Hf3Ni3Bi4 (I-43d) | HSE06 | computed Eg (direct) 1.00 eV
KMnWF6 (Pmmm) | r2SCAN+U | computed Eg (direct) 3.70 eV
VW3S6Cl2 (P3m1) | r2SCAN+rVV10 | computed Eg (direct) 0.96 eV
AgAlSi2P4 (I-42m) | HSE06 | computed Eg (direct) 1.41 eV
ThTaN3 (Imma) | r2SCAN | computed Eg (direct) 0.91 eV
LuY2BiO6 (R3) | HSE06 | computed Eg (direct) 4.38 eV | calculated density 7.42 g cm⁻³ | E_compound − E_competing phases 79 meV per atom
TlWSe2Cl (Pca2_1) | r2SCAN+rVV10 | computed Eg (direct) 1.68 eV
RbAuBrCl2 (P4/m) | HSE06 | computed Eg (direct) 0.35 eV
CuZrI6 (C2) | r2SCAN+rVV10 | computed Eg (direct) 0.38 eV
K3ZrBBr10 (R3m) | HSE06 | computed Eg (direct) 3.88 eV
LuAgS2 (I4_1md) | HSE06 | computed Eg (direct) 3.29 eV
AsPS4 (Cc) | HSE06 | computed Eg (direct) 3.59 eV
RbLaMg7As6 (R3) | HSE06 | computed Eg (direct) 1.96 eV
Li2ZrS3 (C2/m) | HSE06 | computed Eg (direct) 2.15 eV
HfZrO4 (HZO) (Pm) | HSE06 | computed Eg (direct) 5.58 eV
Li2UO4 (lithium uranate) (Pbam) | HSE06 | computed Eg (direct) 4.07 eV